Computed values

Task: estimate the DFT-r2SCAN result for Sc6AuSb2 (space group P-62m).
Answer: total magnetic moment per atom 0.60 μB/atom

Q: What does r2SCAN+rVV10 give for K3CeAc2Se6 (space group C2/m)?
A: The total magnetic moment per atom is 0.08 μB/atom.

Q: What does DFT-r2SCAN give for NaCu2U2S6 (space group P-1)?
A: The total magnetic moment per atom is 0.27 μB/atom.

Task: estimate the r2SCAN+U result for Ca3Cu3(AsO4)4 (space group C2).
Answer: total magnetic moment per atom 0.04 μB/atom

Task: estimate the DFT-r2SCAN result for HfFe4As2 (space group P4_2/mnm).
Answer: total magnetic moment per atom 1.38 μB/atom

Task: estimate the DFT-r2SCAN result for ZrFeNiAl (space group F-43m).
Answer: total magnetic moment per atom 0.00 μB/atom

Task: estimate the DFT-r2SCAN result for YMg14Zr (space group P-6m2).
Answer: total magnetic moment per atom 0.10 μB/atom

Task: estimate the DFT-r2SCAN result for LiNiUS3 (space group P2_1/m).
Answer: total magnetic moment per atom 0.17 μB/atom